{"formula": "Mg3HfZr12", "sg": "P4/mmm", "xc": "DFT (r2SCAN)", "unit-cell edge length a [Å]": 4.500, "c-axis lattice parameter [Å]": 17.93}
{"formula": "Hf6CN", "sg": "P-31c, no. 163", "case": "substitutional Cl impurity at the C site, 25% Cl doping", "xc": "DFT (r2SCAN)", "unit-cell edge length a [Å]": 5.628, "c-axis lattice parameter [Å]": 10.53, "average nearest-neighbor distance at the 6-coordinate dopant site [Å]": 2.449, "relative change in volume per atom [%]": 1.651}
{"formula": "Ga4Se3S", "sg": "C2/m, no. 12", "case": "substitutional P impurity at the S site, substituted fraction x = 1/4", "xc": "r²SCAN+D3(BJ)", "unit-cell edge length a [Å]": 32.03, "length of lattice vector b [Å]": 3.732, "c-axis lattice parameter [Å]": 6.466, "average nearest-neighbor distance at the 3-coordinate dopant site [Å]": 2.309, "relative change in volume per atom [%]": -0.601}
{"formula": "In5Ga2AsSb6", "sg": "Cm, no. 8", "case": "substitutional Sn impurity at the Sb site (site 4 of 6), 8.33% Sn doping", "xc": "DFT (r2SCAN)", "unit-cell edge length a [Å]": 19.77, "length of lattice vector b [Å]": 4.450, "c-axis lattice parameter [Å]": 11.07, "average nearest-neighbor distance at the 4-coordinate dopant site [Å]": 2.753, "relative change in volume per atom [%]": -0.224}